Computed values

Sc2SnSe2S2 (space group Cm, no. 8)
functional: SOGGA
formation energy referenced to the C2/m phases of Sc2SnSe4 and Sc2SnS4: 0.081 meV/atom